Crystal & Symmetry & Theory & Result & experiment \\
\hline
InS & Pbca & DFT (r2SCAN) & crystallographic density Dx 4.66 g/cm³; energy relative to competing phases 8 meV per atom; cohesive energy 3.36 eV per atom & InS (orthorhombic, Pnnm): density 5.2 g/cm³ (298 K) \\
LiMoO2 & R-3m & r2SCAN+U & crystallographic density Dx 5.51 g/cm³; energy relative to competing phases -33 meV per atom & - \\
Mo3NiGe4 & R3 & DFT (PBEsol) & crystallographic density Dx 9.08 g/cm³; energy relative to competing phases 92 meV per atom; N(EF) 0.53 per eV per atom & - \\
HfMo & Fd-3m & DFT (r2SCAN) & crystallographic density Dx 12.61 g/cm³; cohesive energy 5.89 eV per atom; N(EF) 1.104 per eV per atom & - \\
Y12ScMg45 & R-3m & DFT (r2SCAN) & crystallographic density Dx 2.54 g/cm³; energy relative to competing phases 21 meV per atom; cohesive energy 2.32 eV per atom; N(EF) 0.66 per eV per atom & - \\
Ga7P7H3Cl3 & C2/m & r2SCAN+rVV10 & crystallographic density Dx 3.39 g/cm³; energy relative to competing phases 27 meV per atom; cohesive energy 3.44 eV per atom & - \\
Ca4ScGaAl2O10 & P21/c & hybrid DFT (HSE06) & crystallographic density Dx 3.68 g/cm³; energy relative to competing phases 32 meV per atom & - \\
CsNbSe2 & P63/mmc & r2SCAN+rVV10 & crystallographic density Dx 6.34 g/cm³; energy relative to competing phases 119 meV per atom; cohesive energy 4.36 eV per atom & - \\
Ti3Pt2CuInSn2 & Imm2 & DFT (r2SCAN) & crystallographic density Dx 9.10 g/cm³; energy relative to competing phases 38 meV per atom; cohesive energy 4.90 eV per atom & - \\
NaTl2Cd(PO4)3 & C2/c & r2SCAN+rVV10 & crystallographic density Dx 5.54 g/cm³; energy relative to competing phases -10 meV per atom; cohesive energy 4.72 eV per atom & - \\
Ti2V2Mo6ZnGe3C8 & Aem2 & DFT (r2SCAN) & crystallographic density Dx 7.42 g/cm³; energy relative to competing phases 71 meV per atom; cohesive energy 6.09 eV per atom; N(EF) 0.32 per eV per atom & - \\
Co2MoN3 & Imm2 & DFT (r2SCAN) & crystallographic density Dx 6.44 g/cm³; energy relative to competing phases 101 meV per atom; cohesive energy 5.05 eV per atom; N(EF) 0.36 per eV per atom & - \\
Na2Sr7O8 & P-3m1 & r2SCAN+rVV10 & crystallographic density Dx 4.70 g/cm³; energy relative to competing phases 7 meV per atom; cohesive energy 5.02 eV per atom & - \\
Cu3Cd2Zn2Al3Te8Se2 & C2 & DFT (r2SCAN) & crystallographic density Dx 5.38 g/cm³; energy relative to competing phases 31 meV per atom; cohesive energy 3.05 eV per atom & - \\
Y3Ga3Al2O12 & Ia-3d & DFT (r2SCAN) & crystallographic density Dx 5.34 g/cm³; energy relative to competing phases -7 meV per atom; cohesive energy 6.24 eV per atom & - \\
Cu5Sn4 & Imm2 & DFT (r2SCAN) & crystallographic density Dx 8.31 g/cm³; energy relative to competing phases 38 meV per atom; cohesive energy 3.58 eV per atom; N(EF) 0.34 per eV per atom & - \\